DFT results

| Crystal | System | Method | Remark | Thermochemical threshold energy at 0 K [eV] |
|---|---|---|---|---|
| gas-phase reaction e + AlCl2(NSi2H6) → AlCl(NSi2H6)⁺ + Cl + 2e with rearrangement of the fragment ion | - | PBE0-D3(BJ)//ωB97X-D3(BJ) | not checked against measurements | 11.79 |
| gas-phase dissociative electron attachment e⁻ + AlCl3(NHMe2) → AlCl3⁻ + HNMe2 | - | r2SCAN-D4//ωB97X-D3(BJ) | not checked against measurements | 0.38 |
| gas-phase ion-pair formation e⁻ + MgH(NMe2) → MgH⁺ + NMe2⁻ + e⁻ | - | ωB97M-V//ωB97X-D3(BJ) | not checked against measurements | 9.34 |
| IrOBr⁻ formation by electron attachment to gas-phase IrO2Br with loss of a neutral oxygen atom | - | ωB97M-V//ωB97X-D3(BJ) | not checked against measurements; unsure, as CCSD(T) disagrees; a ground state's spin is unsure | 1.98 |
| AlCl(NCO)⁻ formation by electron attachment to gas-phase AlCl2(NCO) with loss of a neutral chlorine atom | - | CCSD(T)//ωB97X-D3(BJ) | not checked against measurements | 2.62 |
| gas-phase dissociative electron attachment e⁻ + PEt2 → PEt + C2H5⁻ | - | ωB97M-V//ωB97X-D3(BJ) | not checked against measurements | 3.09 |
| electron-induced loss of a singly charged bromine cation from gas-phase CHClBr2 leaving neutral CHClBr and 2 free electrons | - | r2SCAN-D4//ωB97X-D3(BJ) | - | 14.19 |
| gas-phase dissociative electron attachment e⁻ + GaH2(NHtBu) → GaH2 + NHtBu⁻ | - | r2SCAN-D4//ωB97X-D3(BJ) | not checked against measurements | 2.89 |
| gas-phase ion-pair formation e⁻ + SiH3(CH2tBu) → SiH2(CH2tBu)⁺ + H⁻ + e⁻ | - | PBE0-D3(BJ)//ωB97X-D3(BJ) | not checked against measurements | 9.87 |
| the gas-phase dissociative electron attachment e⁻ + CF4 → CF3 + F⁻ | - | ωB97M-V//ωB97X-D3(BJ) | not checked against measurements | 2.26 |
| dissociative attachment process e + CH3CCl3 → H⁻ + CCl3CH2 in the gas phase | parent molecule: 1,1,1-trichloroethane | r2SCAN-D4//ωB97X-D3(BJ) | not checked against measurements | 3.46 |
| Sc(NCO)2⁺ + NCO⁻ channel in the electron-impact ion-pair dissociation of gas-phase Sc(NCO)3 | - | ωB97M-V//ωB97X-D3(BJ) | not checked against measurements | 8.50 |
| gas-phase dissociative electron attachment e⁻ + LaCl2(NEtMe) → LaCl2⁻ + NEtMe | - | PBE0-D3(BJ)//ωB97X-D3(BJ) | not checked against measurements | 2.53 |
| electron-induced loss of a singly charged chlorine cation from gas-phase Si2H5Cl leaving neutral Si2H5 and 2 free electrons | parent molecule: chlorodisilane | ωB97M-V//ωB97X-D3(BJ) | not checked against measurements | 17.56 |
| the gas-phase dissociative ionization e⁻ + Ta(iPr)Cl4 → Ta(iPr)Cl3 + Cl⁺ + 2 e⁻ | - | r2SCAN-D4//ωB97X-D3(BJ) | not checked against measurements | 16.99 |
| gas-phase dissociative electron attachment e⁻ + Mo(NtBu)Me2 → MoMe2 + NtBu⁻ | - | ωB97M-V//ωB97X-D3(BJ) | not checked against measurements | 4.14 |